DFT-HSE06 gives ordered Cs0.5K0.5CaSb (P4mm) a calculated band gap E_g of 2.08 eV. BEEF-vdW gives AgAu2CuSc2 (I4/mmm) a calculated band gap E_g of 0.00 eV. DFT-HSE06 predicts that LaRu2SiP (I4mm) (remark: doubtful: it includes the strain energy of another functional's geometry) has an E_f of -1.18 eV atom⁻¹. DFT-PBEsol gives Nb2O7Sn2 (C2/m) a softest optical mode frequency at q = 0 (negative if unstable) of 36.60 1/cm. DFT (LDA) predicts that ordered HgSn0.5Si0.5Sb2 (I-4) has a volume per atom of 31.2 Å^3/atom. DFT-HSE06 predicts that BaLaPd2Sb2 (P-3m1) has an E_f of -1.26 eV atom⁻¹. rVV10 predicts that Ge2InScSe5 (P3m1) has a volume per atom of 25.4 Å^3/atom. GAM predicts that AgAuIn3Sn (Pmm2) has a calculated band gap E_g of 0.00 eV. DFT-PBEsol gives CuPd2V (P4/mmm) (remark: without LO-TO splitting) a highest phonon wavenumber at q = 0 (without LO–TO splitting) of 267 1/cm. DFT-r2SCAN predicts that Tl3ClBr2 (P-3m1) (remark: doubtful) has a hole effective mass (harmonic mean over directions) of 0.443 mₑ. DFT-r2SCAN predicts that BiIrO6Pb2 (R-3) has an E_f of -1.06 eV atom⁻¹. GAM predicts that NaAlH4 (Cmcm) has a softest optical mode frequency at q = 0 (negative if unstable) of 74.62 1/cm, a ⟨ε_∞⟩ of 2.580 and a directionally averaged long-wavelength refractive index of 1.606. DFT-HSE06 predicts that VZn3 (P6_3/mmc) has an average DOS within approximately ±0.2 eV of the Fermi level of 0.224 states/eV per atom and a maximum spin magnetic moment on a single atom of 1.558 μ_B. DFT-r2SCAN gives Al5Ni (P4/mmm) a volume per atom of 14.5 Å^3/atom. HSE06+D3 predicts that orthorhombic SiS2 (Ibam) (-1% uniaxial strain along [100]) has a calculated minimum direct energy gap of 4.511 eV, an elastic strain energy of 0.083 meV per atom and a σ_uniaxial (tensile > 0) of -0.071 GPa. DFT-HSE06 predicts that CsKScBiSe4 (P2/m) has a calculated minimum direct energy gap of 2.492 eV. DFT-r2SCAN gives CaGaO6SbSr (I-4) an E_f of -2.46 eV atom⁻¹. DFT-HSE06 predicts that CHfN2Ti2 (Imm2) has an E_f of -1.56 eV atom⁻¹. DFT-r2SCAN gives ordered In0.5Al0.25Ga0.25S (C2) (remark: doubtful: this method may have relaxed the cell to another structure than the given one) a hole effective mass (harmonic mean over directions) of 0.828 mₑ. PET-OMat-S (machine-learned potential) gives D022 VAl3 (I4/mmm) (+2.25% shear strain between [100] and [001]) a softest optical mode frequency at q = 0 (negative if unstable) of 221.7 1/cm. PET-OMAD-S (machine-learned potential) gives LiPtSnY (F-43m) a G_Hill of 45.10 GPa, an E_Hill of 117.2 GPa, a single-crystal elastic constant C11 of 134.1 GPa, a single-crystal elastic constant C12 of 79.19 GPa, a single-crystal elastic constant C44 of 62.88 GPa and a ν (Hill average) of 0.300. DFT-PBEsol gives lithia (Fm-3m) (biaxially strained by +1.6% in the (110) plane) an elastic strain energy of 2.391 meV per atom and an average in-plane normal stress (+ tensile, − compressive) of 2.906 GPa. PET-MAD-S 1.6+D3(BJ) (machine-learned potential) predicts that Hg3ZnS2Te2 (Amm2) has an E_f of -0.32 eV atom⁻¹. DFT-r2SCAN gives HgBe3Se4 (P-43m) a softest optical mode frequency at q = 0 (negative if unstable) of 62.88 1/cm. PBE0 predicts that AgAl2CuTe4 (I-42m) has a calculated band gap E_g of 2.14 eV. DFT-HSE06 predicts that GaAl4P3As2 (R3m) has a volume per atom of 21.5 Å^3/atom. revTPSS predicts that Co3Ni (Pm-3m) has a volume per atom of 10.4 Å^3/atom. DFT-PBEsol predicts that ordered In0.5Al0.25Ga0.25As0.5Sb0.5 (Pm) (biaxially strained by -3% in the (001) plane) has a softest optical mode frequency at q = 0 (negative if unstable) of 36.44 1/cm. MACE-MPA-0 (machine-learned potential) predicts that Lu2S (P4/nmm) has a bulk modulus B_0 of 64 GPa. r2SCAN+rVV10 gives CoGe2I6 (C2/m) a volume per atom of 34.1 Å^3/atom. vdW-DF3-opt2 gives AlBr6Rh (C2) a calculated minimum direct energy gap of 1.651 eV. r2SCAN-L gives CrNb5 (Cmmm) a volume per atom of 17.0 Å^3/atom.